DFT results

| crystal | system | functional | remark | result |
|---|---|---|---|---|
| the aqueous equilibrium [In(H2O)6]³⁺ + C2O4²⁻ ⇌ [In(C2O4)(H2O)4]⁺ + 2 H2O | ligand, in any protonation state: oxalate | DLPNO-CCSD(T)/CBS//B3LYP-D4 plus ωB97M-V/SMD solvation with no outer waters | the same calculation in ωB97M-V/SMD missed its lab check; the method's mean absolute error on like measurements is 9.5 log units | log stability constant (log₁₀ K) at 25 °C 23.5 |
| the aqueous equilibrium [CrCl4(H2O)2]⁻ + Cl⁻ ⇌ [CrCl5(H2O)]²⁻ + H2O | - | ωB97M-V/SMD//B3LYP-D4 with 12 explicit outer waters | this method missed its lab check; the method's mean absolute error on like measurements is 1.8 log units | log stability constant (log₁₀ K) at 25 °C -7.9; ΔG°_rxn(25 °C) 45.0 kJ mol⁻¹ |
| conversion of aqueous [Fe(C2H3O2)(H2O)5]²⁺ to [Fe(C2H3O2)2(H2O)4]⁺ by uptake of C2H3O2⁻ and loss of H2O | ligand, in any protonation state: acetate | r2SCAN-D4/SMD//B3LYP-D4 with no outer waters | the same calculation in ωB97M-V/SMD missed its lab check; the method's mean absolute error on like measurements is 8.8 log units | log stability constant (log₁₀ K) at 25 °C 12.6 |
| [Ga(H2O)6]³⁺(aq) + C4H5NO4²⁻(aq) ⇌ [Ga(C4H5NO4)(H2O)3]⁺(aq) + 3 H2O | ligand, in any protonation state: iminodiacetate | ωB97M-V/SMD//B3LYP-D4 with 12 explicit outer waters plus a DLPNO-CCSD(T) correction found without them | the same calculation in ωB97M-V/SMD missed its lab check; the method's mean absolute error on like measurements is 2.3 log units; a structure keeps a stray imaginary mode | log stability constant (log₁₀ K) at 25 °C 21.9 |